## monoclinic Pd-Ag-Au compound Pd₂Ag₃Au₄ (C2/m, monoclinic)
r²SCAN results
real relative permittivity (n² − k²) at 633 nm: -6.9
optical dielectric constant (imaginary part, 633 nm): 12